{"formula": "Ba4Sb4Sn", "sg": "No. 137", "case": "at 600 K", "xc": "r2SCAN+rVV10", "lattice thermal conductivity within one 100 nm grain (a) [W/(m K)]": 0.54, "lattice thermal conductivity within one 100 nm grain (b) [W/(m K)]": 0.54, "lattice thermal conductivity within one 100 nm grain (c) [W/(m K)]": 0.45}
{"formula": "MoO4Zn", "sg": "No. 15", "xc": "r2SCAN+rVV10 and r2SCAN", "strongest infrared line [cm-1]": 613, "strongest infrared line's intensity [km/mol]": 1833, "total infrared intensity [km/mol]": 5233, "highest polar longitudinal frequency [cm-1]": 940}
{"formula": "open-framework Si (Si24)", "sg": "Cmcm", "case": "at 600 K", "xc": "r²SCAN", "frequency below which heat is carried in 100 nm grains (50%) [cm-1]": 128, "frequency below which heat is carried in 100 nm grains (90%) [cm-1]": 249}
{"formula": "BiAlSe", "sg": "P21/m", "case": "at 600 K", "xc": "r2SCAN+rVV10", "lattice thermal conductivity (a) [W/(m K)]": 0.38, "lattice thermal conductivity (b) [W/(m K)]": 2.9, "lattice thermal conductivity (c) [W/(m K)]": 0.98}
{"formula": "Bi2Te3", "sg": "No. 160", "case": "hole carriers", "xc": "HSE06 with spin–orbit coupling", "Seebeck coefficient at 600 K (doping 1e+18 per cm³) [μV/K]": -74, "Seebeck coefficient at 600 K (doping 1e+19 per cm³) [μV/K]": 148, "Seebeck coefficient at 600 K (doping 1e+20 per cm³) [μV/K]": 236, "Seebeck coefficient at 600 K (doping 1e+21 per cm³) [μV/K]": 115}
{"formula": "Ge6Mn6Zr", "sg": "No. 191", "xc": "r²SCAN", "rms displacement along one axis at 298 K (Zr) [Å]": 0.067, "rms displacement along one axis at 298 K (Mn) [Å]": 0.062, "rms displacement along one axis at 298 K (Ge) [Å]": 0.071}
{"formula": "O4RuSb", "sg": "No. 14", "xc": "r²SCAN", "vibrational free energy (50 K) [meV/atom]": 74, "vibrational free energy (100 K) [meV/atom]": 73, "vibrational free energy (200 K) [meV/atom]": 67, "vibrational free energy (298 K) [meV/atom]": 53, "vibrational free energy (600 K) [meV/atom]": -22, "vibrational free energy (1000 K) [meV/atom]": -176}
{"formula": "AgBaPdSr", "sg": "No. 38", "xc": "r²SCAN", "plasma energy [eV]": 3.5, "root mean square Fermi speed [×10⁶ m/s]": 0.58, "states of both spins at Fermi level [per eV per atom]": 0.44, "electron phonon coupling lambda": 0.19, "transport electron phonon coupling": 0.20, "phonon energy below which half of the transport coupling lies [meV]": 7.9}